| formula | symmetry | case | functional | remark | result |
|---|---|---|---|---|---|
| MgSnO2 | I4mm | +1% biaxial strain in the (100) plane | r²SCAN+D3(BJ) | without LO-TO splitting | highest optical phonon frequency at Γ 593 cm⁻¹ |
| GeSi10C | P3m1 | (0001) in-plane biaxial strain of -2% | MACE-MPA-0 (machine-learned potential) | - | minimum optical phonon frequency ω_min at the Γ point (imaginary modes negative) 58.00 cm⁻¹ |
| SnGe5C2 | R3m | - | PET-OMAD-S (machine-learned potential) | - | average volume per atom 18 Å^3/atom |
| Li2LaAlO4 | I-42m | - | LDA | - | minimum optical phonon frequency ω_min at the Γ point (imaginary modes negative) 194.4 cm⁻¹; mean clamped-ion dielectric constant 3.819; n_∞ (orientational average) 1.954; optical birefringence (extraordinary minus ordinary) 0.049 |
| hcp Cd | P63/mmc | -1.5% uniaxial strain along [11-20] | LDA | without LO-TO splitting | highest optical phonon frequency at Γ 117 cm⁻¹ |
| BaCaZnBi2 | Cmc21 | (001) in-plane biaxial strain of +1.5% | r2SCAN | - | E_strained − E_unstrained 3.991 meV/atom; average of the two in-plane principal stresses (tension taken as positive) 1.255 GPa |
| W2MoS6 | Cm | - | HSE06+D3(BJ) | - | average volume per atom 17 Å^3/atom |
| Sr2HfPtO6 | C2/m | (001) plane strained biaxially by +3%, remaining dimensions unchanged | GAM | - | calculated band gap 1.6 eV |